{"formula": "pristine CoSi2(111) terminated by a complete Si–Co–Si triple layer", "case": "surface Co atom (bonded to 6 Si, and to N of the adsorbate; 0.5 Å below the adsorbate-free surface's top heavy atom; one of 2 alike) beside reacted NF3 (split into N (on Co and Si) and 3 × F (on Si)), adsorption density 0.91 nm⁻²", "xc": "RPBE ΔSCF on r2SCAN+rVV10 geometries", "remark": "its lab check passed, but had no case like this; its calibration, in a metal, may not carry over; other products may be lower", "EB(Co 2p3/2) (EF = 0, calibrated to one experimental line) [eV]": 778.23}
{"formula": "pristine cobalt (0001) substrate", "case": "surface Co atom (bonded to 9 Co, and to Mo of the adsorbate; 0.1 Å below the adsorbate-free surface's top heavy atom) beside the adsorbed product of the step MoO2Cl2 → MoOCl2* + O*, adsorption density 1.19 nm⁻²", "xc": "r2SCAN ΔSCF on r2SCAN+rVV10 geometries", "remark": "its lab check passed, but had no case like this; its calibration, in a metal, may not carry over; the product may have lower forms; about the mean of a spin-split line", "EB(Co 2p3/2) (EF = 0, calibrated to one experimental line) [eV]": 778.70}